| compound | space group | functional | result |
|---|---|---|---|
| Cs2TeOF4 | Cmcm | r²SCAN shifted to the HSE06 gap | direct-transition absorption onset at α = 1 × 10⁴ cm⁻¹ 6.69 eV; calculated offset of the absorption onset above the band gap 0.03 eV; direct-transition absorption onset at α = 10 × 10⁴ cm⁻¹ 6.75 eV; direct absorption coefficient at 589 nm 0.00 per μm; ideal solar cell efficiency for a 0.5 μm thick absorber with direct absorption only 0.0 % |
| triclinic C₁₁H₁₁N₃O₇ | P1̄ | HSE06 | calculated Eg^dir 3.87 eV; bandgap calculated with spin–orbit coupling (SOC) 3.87 eV |
| rhombohedral Sc₄Ru₂PdZn | R3̄m | r2SCAN | resistivity–mean free path product along the worst axis 13.0 ×10⁻¹⁶ Ω m² |
| Y10PtIn3 | P63/mmc | r2SCAN | average Y Bader charge 1.06 e; average Pt Bader charge -3.31 e; average In Bader charge -2.24 e |